Formula & Space group & Theory & Volume [Å³ per atom] \\
\hline
CoAu2Te5 & C2/c, #15 & r2SCAN+rVV10 & 26.0 \\
SrZr2N2S2 & Immm, #71 & DFT (r2SCAN) & 19.2 \\
GeIr2O5 & Pm & DFT (r2SCAN) & 10.7 \\
Ba3MoS6 & P1 & DFT (r2SCAN) & 28.5 \\
palladium dioxide (PdO2) & P-3m1, #164 & DFT (r2SCAN) & 11.8 \\
NaTcO(AsO4) & C2/c, #15 & DFT (r2SCAN) & 12.3 \\
CoRu3 & P-6m2, #187 & DFT (r2SCAN) & 12.9 \\
NaCaSb & F-43m, #216 & r2SCANh & 33.2 \\